Simulation summary

A Sb substitutional on Sn (SbSn) in Ga$_4$SnO$_7$ (Pmn2$_1$) was studied in r2SCAN with HSE06 band edges (remark: further charges may be stable), where its zero phonon line (hole capture at charge 0) equals 2.66 eV, its relaxation energy (hole capture at charge 0) equals 1.50 eV, its mean phonon energy (hole capture at charge 0) equals 43 meV, its lower bound on the Huang Rhys factor (hole capture at charge 0) equals 34.6, its classical barrier to nonradiative capture (hole capture at charge 0) equals 0.23 eV and its emission peak if radiative (hole capture at charge 0) equals 1.16 eV.

Within r²SCAN, the (312) surface of V4Co5Sb5 (I-4) (ending in Co over V4Co3Sb4 and, on the other side, ending in CoSb over V4Co3Sb4) is found to have a mean surface energy of 1.87 J/m² and a mean tensile surface stress averaged over directions of 1.5 N/m.

the (100) PdAuSe$_4$ surface (P2/m) (Se termination above Se and PdAu) was studied in r²SCAN, where its tensile surface stress averaged over directions equals 0.8 N/m.

The (10-10) surface of BaZnMnF6 (P312) (ending in 2 F over Zn, from the bulk band edges) was studied in r2SCAN+U, where its ionization potential equals 6.14 eV.

Within r²SCAN, Ca$_3$YV$_4$O$_{12}$ (Pm) is found to have a nearest neighbours (V–O) of 1.86 Å, a nearest neighbours (Y–O) of 2.26 Å and a nearest neighbours (Ca–O) of 2.30 Å.

the (011) Ag$_2$MgInF$_7$ surface (Imma) (a half layer of F termination above F and F, from the bulk band edges) was studied in HSE06, where its ionization potential equals 7.91 eV.

Within r²SCAN, the (001) surface of LaMg2AuGa (I4mm) (ending in La over Ga) is found to have a work function of 2.59 eV.

the (001) SrMgSi surface (Pnma) (Sr termination above Si) was studied in r²SCAN, where its surface energy equals 0.80 J/m².